According to vdW-DF2, ScSi2 (space group Cmcm) (+4.5% shear strain between [010] and [100]) has a DOS within ~0.2 eV of E_F of 0.403 states/eV per atom.

At the r2SCAN level, Ti4CoAu (space group P4/mmm) shows a formation energy from the elements of -0.34 eV per atom.